DFT results

| crystal | symmetry | system | functional | remark | result | measured |
|---|---|---|---|---|---|---|
| CNbTa | P3m1, #156 | - | WC | - | DOS within ~0.2 eV of E_F 0.303 states/eV per atom | - |
| monoclinic CoGe (110) | - | 10.6 Å thick film | SevenNet-l3i5 (machine-learned potential) | - | E_surf 1.26 J/m^2 | - |
| Cu2GaAlO4 | P-3m1 | - | HSE03 | - | calculated minimum direct energy gap 3.687 eV | - |
| Cr₂MoS₆ | C2/m, #12 | - | PBE+D3(BJ) | - | DOS within ~0.2 eV of E_F 0.497 states/eV per atom; spin polarization near E_F 31.73 %; largest single-site spin moment (m_max) 1.293 μB | - |
| Ge₂N₄Si | Pm, #6 | neutral N vacancy (site 8 of 8), calculated in a cell of 42 atoms | PBE | doubtful: the moment doesn't fit the electron count, so bands are partly filled on this k-mesh | net spin magnetic moment per cell 0.667 μB; largest single-site spin moment (m_max) 0.041 μB | - |
| AlO₃Y | R32, #155 | neutral Y vacancy, 40-atom supercell, elemental reference states | PET-OMat-S (machine-learned potential) | - | defect formation energy 10.41 eV | - |
| Ba₂O₆SnTi | Fm3̄m, #225 | - | PBEsol | - | mixing enthalpy with respect to R3m BaTiO₃ and R3m BaSnO₃ -6.990 meV/atom | - |
| ordered InP₀.₅Sb₀.₅ | R3̄m, #166 | - | PBE | - | ΔE_f 0.01 eV per atom | - |
| CrPtSb₂ | P3̄m1, #164 | - | MACE-MPA-0 (machine-learned potential) | - | mean atomic volume 20.8 Å³/atom | - |
| rock salt BaS | Fm3̄m, #225 | - | PBE | - | lattice constant a 6.427 Å; density 4.239 g/cm³; average nearest-neighbor distance ⟨d_NN⟩ 3.213 Å; average distance between S and its 6 nearest neighbours 3.213 Å | a = 6.35 Å (rock salt, 298 K), density 4.25 g/cm³ |
| As₂Ga₂InP (112̄0) | P3m1, #156 | 6.1 Å thick film | PBEsol | - | valence band maximum below the vacuum level 5.14 eV | - |
| PdNiGe2 | Pmn21 | (100) surface, 3.5 Å film | r²SCAN | - | DOS within ~0.2 eV of E_F 0.542 states/eV per atom | - |
| IrSi (001) | P2₁3, #198 | 7.1 Å thick film | r²SCAN | doubtful: it includes the strain energy of another functional's geometry | E_surf 1.39 J/m^2 | - |
| FeRu | - | (110)-oriented slab, roughly 8 Å in thickness, outermost Ru sites occupied by Ni | PBE+rVV10L | - | total magnetic moment per atom 1.92 μB/atom | - |
| Al₄IrNiPt₂ | Pmm2, #25 | Cd dopant on an Al site (next to 6 Al, 2 Ir and 6 Pt), doped with 12.5% cadmium | PBEsol | - | lattice constant a 2.941 Å; unit-cell parameter b 4.328 Å; c lattice constant 8.785 Å; average distance from the dopant site to its 14 nearest neighbors 2.875 Å; per-atom volume change ΔV/V_0 3.463 % | - |
| MoN₂Ta | P3m1, #156 | neutral Ta vacancy (site 1 of 2), calculated in a cell of 32 atoms | PBEsol | - | DOS within ~0.4 eV of E_F 0.410 states/eV per atom | - |